First-principles data

Within DFT-HSE06, VHg2O3 (P-1, no. 2) (carriers: holes) is found to have a HSE06 hole effective mass along the lightest direction of 0.30 m₀, a HSE06 hole effective mass along the heaviest direction of 12.6 m₀, an assured hole DOS mass mdh calculated with the HSE06 hybrid functional of 1.60 m₀, a Nv*K* for holes (HSE06) of 4.4, an assured hole complexity factor calculated with the HSE06 hybrid functional of 4.4 and a minimum vertical separation between the two highest valence bands near the VBM (HSE06) of 1.82 eV.

Within DFT-r2SCAN, HfCoTe (F-43m, no. 216) is found to have a D_calc of 10.92 g/cm^3, an energy above the lowest-energy combination of other phases of 345 meV per atom, a cohesive energy of 4.75 eV per atom and a DOS at EF of 0.72 per eV per atom.